First-principles data

The point defect Ti_Zr in tetragonal ZrSiO4 [I4_1/amd, No. 141] (in the growth that favours it most, with chemical potentials relative to the elements of -7.8 eV for Ti and -9.29 eV for Zr) was studied in r2SCAN with HSE06 band edges (remark: not checked against measurements), where its formation energy with Fermi level at valence band top (charge 0) equals 1.09 eV, its formation energy with Fermi level at valence band top (charge -1) equals 5.23 eV, its formation energy with Fermi level at valence band top (charge -2) equals 11.34 eV and its formation energy with Fermi level in mid gap equals 1.09 eV.
The point defect Ru_i in orthorhombic GeAsSe [Pnna, No. 52] (in the growth that favours it most, with chemical potentials relative to the elements of -1.15 eV for Ru) was studied in r2SCAN+rVV10 with HSE06 band edges (remark: a lower state may be missing; the guest may have taken a host atom's site; not checked against measurements), where its formation energy with Fermi level at valence band top (charge -2) equals 6.58 eV.
The point defect Fe_Al in zinc-blende AlP [F-43m, No. 216] (in the growth that favours it most, with chemical potentials relative to the elements of -0.08 eV for Fe and -0.68 eV for Al) was studied in r2SCAN with HSE06 band edges (remark: the defect may not keep this charge in a larger cell; not checked against measurements), where its formation energy with Fermi level at valence band top (charge +2) equals 1.63 eV.
The point defect Ta_i in monoclinic HfO2 (in the growth that favours it most, with chemical potentials relative to the elements of 0 eV for Ta) was studied in r2SCAN with HSE06 band edges (remark: a lower state may be missing; an unsure finite-size correction; not checked against measurements), where its formation energy with Fermi level at valence band top (charge +5) equals -10.44 eV, its formation energy with Fermi level at valence band top (charge +4) equals -8.27 eV, its formation energy with Fermi level at valence band top (charge +3) equals -5.30 eV and its formation energy with Fermi level in mid gap equals 3.09 eV.
Within HSE06 hybrid DFT, the point defect C_N in w-AlN (with the pure elements as reservoirs) (remark: an unsure finite-size correction; not checked against measurements) is found to have a formation energy with Fermi level at valence band top (charge +5) of 3.67 eV.
Within r2SCAN with HSE06 band edges, the point defect Er_Zn in tetragonal SnZn2O4 [P4_122, No. 91] (on the 4c site with 4 O neighbours at a mean 1.99 Å, in the growth that favours it most, with chemical potentials relative to the elements of -5.7 eV for Er and -0.48 eV for Zn) (remark: the guest's 4f shell is frozen; not checked against measurements) is found to have a formation energy with Fermi level at valence band top (charge +1) of -1.86 eV and a formation energy with Fermi level in mid gap of -0.22 eV.
The point defect B_i in zinc-blende AlAs (in the growth that favours it most, with chemical potentials relative to the elements of -0.05 eV for B) was studied in r2SCAN with HSE06 band edges (remark: a lower state may be missing; the guest may have taken a host atom's site; an unsure finite-size correction; not checked against measurements), where its formation energy with Fermi level at valence band top (charge +3) equals 2.51 eV.
The point defect Rh_Si in beta-Si3N4 [P6_3/m, No. 176] (in the growth that favours it most, with chemical potentials relative to the elements of -0.36 eV for Rh and -1.6 eV for Si) was studied in r2SCAN with HSE06 band edges (remark: not checked against measurements), where its formation energy with Fermi level at valence band top (charge +1) equals 4.89 eV, its formation energy with Fermi level at valence band top (charge 0) equals 6.29 eV, its formation energy with Fermi level at valence band top (charge -1) equals 8.71 eV, its formation energy with Fermi level at valence band top (charge -2) equals 12.27 eV and its formation energy with Fermi level in mid gap equals 5.83 eV.
The point defect Ta_i in B-Nb2O5 (in the growth that favours it most, with chemical potentials relative to the elements of -2.84 eV for Ta) was studied in r2SCAN with HSE06 band edges (remark: a lower state may be missing; the guest may have taken a host atom's site; not checked against measurements), where its formation energy with Fermi level at valence band top (charge +3) equals -8.98 eV.
Within r2SCAN+rVV10 with HSE06 band edges + a hydrogenic model with r2SCAN's band mass, the point defect Al_i in ZB InP (in the growth that favours it most, with chemical potentials relative to the elements of -0.76 eV for Al) (remark: a lower state may be missing; not checked against measurements) is found to have a formation energy with Fermi level at valence band top (charge 0) of 3.71 eV.
The point defect Cr_i in diamond-cubic Ge (in the growth that favours it most, with chemical potentials relative to the elements of -0.02 eV for Cr) was studied in r2SCAN with HSE06 band edges (remark: an unsure finite-size correction; a lower state may be missing; the defect may not keep this charge in a larger cell; not checked against measurements), where its formation energy with Fermi level at valence band top (charge +2) equals 2.02 eV.
Within r2SCAN with HSE06 band edges, interstitial N in 4H-SiC [P63mc] (in the growth that favours it most, with chemical potentials relative to the elements of -1.79 eV for N) (remark: a lower state may be missing; not checked against measurements) is found to have a formation energy with Fermi level at valence band top (charge +2) of 4.45 eV, a formation energy with Fermi level at valence band top (charge +1) of 4.74 eV, a formation energy with Fermi level at valence band top (charge 0) of 5.74 eV, a formation energy with Fermi level at valence band top (charge -1) of 7.98 eV and a formation energy with Fermi level in mid gap of 5.74 eV.
B on O's site in HfSiO4 [I41/amd] (with the pure elements as reservoirs) was studied in HSE06 hybrid DFT (remark: not checked against measurements), where its formation energy with Fermi level at valence band top (charge -2) equals 19.94 eV and its formation energy with Fermi level at valence band top (charge -3) equals 25.68 eV.
Within HSE06 hybrid DFT, interstitial Ti in α-Al2O3 [R-3c] (with the pure elements as reservoirs) (remark: a lower state may be missing; a hybrid suits this metal reservoir poorly; not checked against measurements) is found to have a formation energy with Fermi level at valence band top (charge +2) of -3.49 eV, a formation energy with Fermi level at valence band top (charge +1) of 2.15 eV and a formation energy with Fermi level at valence band top (charge 0) of 9.16 eV.
The point defect As_Si in beta-MoSi2 [P6_222, No. 180] (in the growth that favours it most, with chemical potentials relative to the elements of -0.02 eV for As and -0.28 eV for Si) was studied in r2SCAN with HSE06 band edges + a hydrogenic model with r2SCAN's band mass (remark: an unsure finite-size correction; not checked against measurements), where its formation energy with Fermi level at valence band top (charge 0) equals 1.63 eV.
Within r2SCAN with HSE06 band edges, interstitial B in HfZrO4 [Cmmm] (in the growth that favours it most, with chemical potentials relative to the elements of -0.18 eV for B) (remark: a lower state may be missing; the host itself is unstable; the chemical potentials are unsure; not checked against measurements) is found to have a formation energy with Fermi level at valence band top (charge +3) of -9.23 eV, a formation energy with Fermi level at valence band top (charge +1) of 0.23 eV, a formation energy with Fermi level at valence band top (charge 0) of 4.90 eV, a formation energy with Fermi level at valence band top (charge -1) of 9.16 eV, a formation energy with Fermi level at valence band top (charge -2) of 13.17 eV and a formation energy with Fermi level at valence band top (charge -3) of 17.56 eV.
The point defect B_N in anosovite-type Ta3N5 (on the 4c site with 4 Ta neighbours at a mean 2.14 Å, with the pure elements as reservoirs) was studied in HSE06 hybrid DFT (remark: not checked against measurements), where its formation energy with Fermi level at valence band top (charge +5) equals -5.86 eV, its formation energy with Fermi level at valence band top (charge +2) equals -0.57 eV and its formation energy with Fermi level at valence band top (charge -2) equals 8.07 eV.
Within r2SCAN with HSE06 band edges + a hydrogenic model with r2SCAN's band mass, the point defect S_As in cubic GaAs (in the growth that favours it most, with chemical potentials relative to the elements of -1.55 eV for S and -0.9 eV for As) (remark: not checked against measurements) is found to have a formation energy with Fermi level at valence band top (charge 0) of 1.18 eV.
N on S's site in 3R-MoS2 [R3m] (on the 3a site with 3 Mo neighbours at a mean 2.40 Å, in the growth that favours it most, with chemical potentials relative to the elements of -1.03 eV for N and -1.38 eV for S) was studied in r2SCAN+rVV10 with HSE06 band edges (remark: not checked against measurements), where its formation energy with Fermi level at valence band top (charge 0) equals 1.75 eV, its formation energy with Fermi level at valence band top (charge -1) equals 1.91 eV and its formation energy with Fermi level in mid gap equals 1.19 eV.
The point defect Rh_Ga in rhombohedral GaInZnO4 [R3m, No. 160] (in the growth that favours it most, with chemical potentials relative to the elements of -0.73 eV for Rh and -3.76 eV for Ga) was studied in r2SCAN with HSE06 band edges (remark: the defect may not keep this charge in a larger cell; not checked against measurements), where its formation energy with Fermi level at valence band top (charge -2) equals 8.41 eV.
The point defect Si_Pb in rhombohedral ordered PbZr0.5Ti0.5O3 [R3m, No. 160] (on the 3a site with 9 O neighbours at a mean 2.77 Å, in the growth that favours it most, with chemical potentials relative to the elements of -4.39 eV for Si and 0 eV for Pb) was studied in r2SCAN with HSE06 band edges (remark: not checked against measurements), where its formation energy with Fermi level at valence band top (charge +2) equals -1.33 eV, its formation energy with Fermi level at valence band top (charge +1) equals 1.95 eV, its formation energy with Fermi level at valence band top (charge 0) equals 4.29 eV and its formation energy with Fermi level in mid gap equals 2.55 eV.
Within r2SCAN with HSE06 band edges, the point defect W_B in c-BAs (in the growth that favours it most, with chemical potentials relative to the elements of -0.61 eV for W and -0.24 eV for B) (remark: the defect may not keep this charge in a larger cell; an unsure finite-size correction; not checked against measurements) is found to have a formation energy with Fermi level at valence band top (charge -3) of 11.43 eV.
The point defect Cu_Bi in rhombohedral Bi2Te3 [R-3m, No. 166] (in the growth that favours it most, with chemical potentials relative to the elements of -0.14 eV for Cu and -0.67 eV for Bi) was studied in r2SCAN+rVV10 with HSE06 band edges + a hydrogenic model with r2SCAN's band mass (remark: not checked against measurements), where its formation energy with Fermi level at valence band top (charge 0) equals 1.41 eV and its formation energy with Fermi level at valence band top (charge -1) equals 1.41 eV.
Within HSE06 hybrid DFT, interstitial Cu in BN [F-43m] (with the pure elements as reservoirs) (remark: a lower state may be missing; not converged with the cell's size; not checked against measurements) is found to have a formation energy with Fermi level at valence band top (charge -1) of 18.65 eV.
Within r2SCAN with HSE06 band edges, the point defect P_i in monoclinic ordered Sc0.125Al0.875N [Cm, No. 8] (an ordered alloy, in the growth that favours it most, with chemical potentials relative to the elements of -0.12 eV for P) (remark: a lower state may be missing; the host itself is unstable; the chemical potentials are unsure; not checked against measurements) is found to have a formation energy with Fermi level at valence band top (charge 0) of 5.91 eV and a formation energy with Fermi level at valence band top (charge -1) of 9.56 eV.
Within HSE06 hybrid DFT, the point defect Ru_i in rutile TiO2 [P4_2/mnm, No. 136] (with the pure elements as reservoirs) (remark: a lower state may be missing; an unsure finite-size correction; a hybrid suits this metal reservoir poorly; not checked against measurements) is found to have a formation energy with Fermi level at valence band top (charge +6) of -9.08 eV.
Zn on Ga's site in GaAl7N8 [Cm] (an ordered alloy, in the growth that favours it most, with chemical potentials relative to the elements of 0 eV for Zn and -0.27 eV for Ga) was studied in r2SCAN with HSE06 band edges (remark: not checked against measurements), where its formation energy with Fermi level at valence band top (charge -1) equals 3.77 eV and its formation energy with Fermi level in mid gap equals 1.15 eV.
Within r2SCAN with HSE06 band edges, Ge on C's site in C [Fd-3m] (in the growth that favours it most, with chemical potentials relative to the elements of 0 eV for Ge and 0.12 eV for C) (remark: not converged with the cell's size; the defect may not keep this charge in a larger cell; not checked against measurements) is found to have a formation energy with Fermi level at valence band top (charge +1) of 7.21 eV.
The point defect S_O in monoclinic Ga2O3 (on the 4i site with 3 Ga neighbours at a mean 1.91 Å, in the growth that favours it most, with chemical potentials relative to the elements of 0 eV for S and -2.13 eV for O) was studied in r2SCAN with HSE06 band edges (remark: an unsure finite-size correction; not checked against measurements), where its formation energy with Fermi level at valence band top (charge +6) equals -6.57 eV, its formation energy with Fermi level at valence band top (charge +4) equals -3.89 eV and its formation energy with Fermi level at valence band top (charge +3) equals -2.37 eV.
Within r2SCAN with HSE06 band edges, the point defect C_Si in orthorhombic Si2ON2 [Cmc2_1, No. 36] (in the growth that favours it most, with chemical potentials relative to the elements of 0 eV for C and -1.69 eV for Si) (remark: an unsure finite-size correction; not checked against measurements) is found to have a formation energy with Fermi level at valence band top (charge -2) of 15.00 eV.
Within r2SCAN with HSE06 band edges, Ta on Ga's site in CuAu-ordered GaAlAs2 [P-4m2] (an ordered alloy, in the growth that favours it most, with chemical potentials relative to the elements of -0.93 eV for Ta and -0.57 eV for Ga) (remark: the defect may not keep this charge in a larger cell; not checked against measurements) is found to have a formation energy with Fermi level at valence band top (charge -2) of 7.37 eV.
Within r2SCAN+rVV10 with HSE06 band edges, the point defect B_Ge in alpha-GeSe (in the growth that favours it most, with chemical potentials relative to the elements of -0.1 eV for B and 0 eV for Ge) (remark: not checked against measurements) is found to have a formation energy with Fermi level at valence band top (charge +1) of 0.95 eV, a formation energy with Fermi level at valence band top (charge 0) of 1.96 eV, a formation energy with Fermi level at valence band top (charge -1) of 2.81 eV and a formation energy with Fermi level in mid gap of 1.63 eV.